Computed values

compound	symmetry	case	method	remark	result	measured
In3Ga3P4As2	P3m1	-	r2SCAN-L	-	volume 24 Å³ per atom	-
NaIrS₂	P3̄m1, trigonal	-	PET-OMat-S (machine-learned potential)	-	shear modulus (Hill average) 37.07 GPa; Young's modulus (Hill average) 94.84 GPa; elastic constant C11 166.8 GPa; elastic constant C12 55.17 GPa; elastic constant C13 36.18 GPa; elastic constant C33 90.61 GPa	-
Ge₅Si₃	R3m, rhombohedral	+2.4% uniaxial strain along [11-20], other dimensions held	Tersoff (force field)	without LO-TO splitting	highest zone-center phonon 428 cm⁻¹	-
Na₈SeO₃	Pm3̄m, cubic	-	mBJ	doubtful	hole mass (harmonic mean over directions) 5.610 m_e	-
Ti₃TaNb₂W₃Al₃	Imm2, orthorhombic	+1% biaxial strain in the (001) plane	r2SCAN	-	calculated band gap 0.0 eV	-
V₃Fe	Pm3̄n, cubic	-0.75% biaxial strain in the (001) plane	HSE06	-	volume 12 Å³ per atom	-
B₇P₂N₃Sb₂	R3m, rhombohedral	-	HSE06	-	density of states within about 0.4 eV of the Fermi level 0.093 states/eV per atom	-
InGa₅Al₂O₁₂	P1, triclinic	-	r2SCAN	doubtful: the cell isn't fully relaxed	hole mass (harmonic mean over directions) 2.773 m_e; highest zone-centre vibration of the computed cell 761.2 cm⁻¹; energy of mixing from In3AlO6 and Ga3AlO6 in the R-3 structure 15.27 meV/atom	-
AlCl₃	R3̄, rhombohedral	at 6 GPa	r2SCAN+D3(BJ)	-	calculated band gap 5.8 eV	-
Ti₃RhAl₃Sn₂	P6̄2m, hexagonal	-	r2SCAN+D3(BJ)	-	volume 17 Å³ per atom	-
NaScOsH₆	F4̄3m, cubic	at 8 GPa	LDA	without LO-TO splitting	highest zone-center phonon 2033 cm⁻¹	-
VIr₃	Pmmn, orthorhombic	-	PBEsol	-	phonon-limited resistivity at 300 K 21 μΩ cm	-
CsCoS₂	Immm, orthorhombic	-	r2SCAN	-	volume 29 Å³ per atom	-
D03 Fe₃Al	-	+2% biaxial strain in the (001) plane	TASK	-	density of states within about 0.2 eV of the Fermi level 0.580 states/eV per atom; mean Fermi velocity 4.347 10⁵ m/s; spin polarisation near the Fermi level -50.36 %; largest spin moment on one atom 2.707 μB	unstrained Fe3Al (D03, Fm-3m): ordered moment 2.14 μB (for Fe, the other Fe site, not Fe1)
WTaMo4	Cmmm	-	r2SCAN	-	electron-phonon coupling constant λ 0.277; electrons' mean free path at 300 K 16.42 nm	-
Pb₃CdSnS₅	R3m, rhombohedral	-1% uniaxial strain along [0001]	HSE06	without LO-TO splitting	highest zone-center phonon 248 cm⁻¹	-
SrIr₃B₂	P6/mmm, hexagonal	on the lattice of BaIr3B2	PBEsol	-	density of states within about 0.2 eV of the Fermi level 0.180 states/eV per atom	-
Li2BaSrP2	Imm2	-	PBEsol	-	shear modulus (Hill average) 33.85 GPa; Young's modulus (Hill average) 81.15 GPa; highest zone-centre vibration of the computed cell 418.5 cm⁻¹; energy of mixing from LiBaP and LiSrP in the P63/mmc structure 9.465 meV/atom; Poisson's ratio (Hill average) 0.199; longitudinal speed of sound in a polycrystal 5.005 km/s	-
YZrIr₂Al	I4̄m2, tetragonal	+1.2% uniaxial strain along [001]	PET-OMat-S (machine-learned potential)	-	lowest optical phonon at the zone centre (negative if imaginary) 87.57 cm⁻¹	-
Pb₄STe₃	R3̄m, rhombohedral	-	r2SCAN	-	lattice constant a 4.521 Å; lattice constant c 44.23 Å; density 7.913 g/cm³; mean distance to the nearest neighbour 3.171 Å	-
cadmoselite (CdSe)	-	+1.6% biaxial strain in the (11-20) plane	r2SCAN	-	energy relative to the unstrained cell 2.922 meV/atom; mean in-plane stress, positive in tension 1.151 GPa	-
GeSnS₃Te	P3m1, trigonal	-	LDA	-	volume 22 Å³ per atom	-
Ta4Mo	R-3m	-	PBEsol+DMFT	-	largest lasting moment of a d shell in the paramagnet 0.081 μB; largest instantaneous moment of a d shell 1.717 μB; mass enhancement of the quasiparticles 1.015	-
MgZnZr₂Rh₂	Imma, orthorhombic	-	r2SCAN	-	volume 17 Å³ per atom	-
AlNbO4	P2/c	-	HSE06	-	calculated smallest direct gap 4.905 eV	-
InAl₄P₅	Cm, monoclinic	-	HSE06	-	hole mass (harmonic mean over directions) 0.372 m_e; shear modulus (Hill average) 47.46 GPa; Young's modulus (Hill average) 120.3 GPa; highest zone-centre vibration of the computed cell 448.2 cm⁻¹; Poisson's ratio (Hill average) 0.267; Vickers hardness (empirical estimate) 7.166 GPa	-
Ba₄Zr₃PbO₁₂	Im3̄m, cubic	-1.6% uniaxial strain along [111]	SevenNet-l3i5 (machine-learned potential)	-	energy relative to the unstrained cell 2.412 meV/atom; uniaxial stress, positive in tension -3.098 GPa	-
Cs₂MnI₅Br	I4mm, tetragonal	-	PET-OMat-S (machine-learned potential)	-	formation energy -1.1 eV per atom	-
CrSi₂	Fddd, orthorhombic	-	PET-OMat-S (machine-learned potential)	-	formation energy -0.3 eV per atom	CrSi2 (P6222): formation enthalpy -23 kcal/mol (298 K)
W2GaP	P4mm	-	r2SCAN	without LO-TO splitting	highest zone-center phonon 311 cm⁻¹	-
α-ThSi2-type LaGe₂	-	-	PET-MAD-S 1.6 (machine-learned potential)	without LO-TO splitting	highest zone-center phonon 202 cm⁻¹	-
LiLa₂NbO₆	P2₁/c, monoclinic	+4.5% shear strain between [001] and [010]	HSE06	-	mean distance to the nearest neighbour 2.075 Å; shortest distance from Li to its first shell of neighbours 2.145 Å; longest distance from Li to its first shell of neighbours 2.260 Å	-